First-principles data

LAK on r2SCAN geometries predicts that an O vacancy (charge +1; the missing O was bonded to 2 Ga and 1 Zn; nearest metals Zn at 1.8 Å, Ga at 1.8 Å, Ga at 2.8 Å, Ga at 3.7 Å and In at 3.9 Å) in amorphous InGaZnO4 with a low mass density of 5.24 g cm⁻³ (remark: not checked against measurements; a learned potential made the glass; this form is never the stable one in HSE06) has a standard deviation of the whole ESR pattern from In, Ga and H hyperfine splittings of 87.5 mT, a standard deviation of the whole ESR pattern from In, Ga and H hyperfine splittings (without the nucleus that adds most) of 15.0 mT and a participation ratio of the spin (as a share of a cell of about 170 atoms) of 0.034.